Computed values

Ti-Nb-Cu compound Ti<sub>2</sub>NbCu (P4<sub>2</sub>/mmc)
functional: r2SCAN+rVV10
ΔE<sub>f</sub>: -0.03 eV/atom